DFT results

VTeF (R-3m) / r²SCAN+rVV10 / computed energy band gap: 0.00 eV
Ag2TiO3 (silver metatitanate) (Cmc21) / DD-r²SCANH with spin-orbit coupling / computed energy band gap: 2.41 eV
Sc2CHF (P-3m1) / HSE06 / computed energy band gap: 0.90 eV
Li2FeP4O12 (Pnma) / HSE06 / computed energy band gap: 4.47 eV
Cs4SnTe4 (P-43m) / HSE06 / computed energy band gap: 2.10 eV
Ag2CuAsS4 (I-42m) / HSE06 / computed energy band gap: 1.02 eV
InHfSbS5 (Pnma) / r²SCAN+rVV10 / computed energy band gap: 1.30 eV
Pd2S (P21212) / r²SCAN+rVV10 / computed energy band gap: 0.00 eV